Simulation summary

SrCaGe [Pnma, no. 62], Li$_{i}$ defect by the study of a defect (r²SCAN+rVV10, against HSE06's band edges) => E$_{form}$ (mid-gap Fermi level, growth conditions favoring the defect) 0.71 eV, interstitial E$_f$ at E$_F$ = E$_g$/2 (elemental chemical potential) 0.71 eV
Sr3PdAs2 [Pnma], interstitial Co by the study of a defect (r²SCAN+rVV10, against HSE06's band edges) => E$_{form}$ (mid-gap Fermi level, growth conditions favoring the defect) 1.72 eV, interstitial E$_f$ at E$_F$ = E$_g$/2 (elemental chemical potential) 1.72 eV
Ag$_2$HgSiTeS$_3$ [Cm, no. 8], Ni$_{i}$ defect by the study of a defect (r²SCAN+rVV10, against HSE06's band edges) => E$_{form}$ (mid-gap Fermi level, growth conditions favoring the defect) 1.25 eV, interstitial E$_f$ at E$_F$ = E$_g$/2 (elemental chemical potential) 0.71 eV
LiNbO3-type ZnSnO3 [R3c], interstitial N by the study of a defect (r²SCAN, against HSE06's band edges) => E$_{form}$ (mid-gap Fermi level, growth conditions favoring the defect) 5.03 eV, interstitial E$_f$ at E$_F$ = E$_g$/2 (elemental chemical potential) 4.00 eV
wurtz-stannite Ag$_2$CdSiS$_4$, Zn$_{i}$ defect by the study of a defect (r²SCAN, against HSE06's band edges) => E$_{form}$ (mid-gap Fermi level, growth conditions favoring the defect) 2.81 eV, interstitial E$_f$ at E$_F$ = E$_g$/2 (elemental chemical potential) 1.50 eV
Bi3O2Se3 [I4/mmm], interstitial Cl by the study of a defect (r²SCAN+rVV10, against HSE06's band edges) => E$_{form}$ (mid-gap Fermi level, growth conditions favoring the defect) 1.65 eV, interstitial E$_f$ at E$_F$ = E$_g$/2 (elemental chemical potential) -0.08 eV
MgSiO$_3$ (magnesium metasilicate) [Pbcn, no. 60], Ge$_{i}$ defect by the study of a defect (r²SCAN, against HSE06's band edges) => E$_{form}$ (mid-gap Fermi level, growth conditions favoring the defect) 4.26 eV, interstitial E$_f$ at E$_F$ = E$_g$/2 (elemental chemical potential) 4.26 eV
GaAl$_2$P$_3$ [Cc, no. 9], Cr$_{Al}$ defect by the study of a defect (r²SCAN, against HSE06's band edges) => E$_{form}$ (mid-gap Fermi level, growth conditions favoring the defect) 1.69 eV, defect formation energy at mid-gap on the lowest-energy site under the most favorable growth conditions 1.69 eV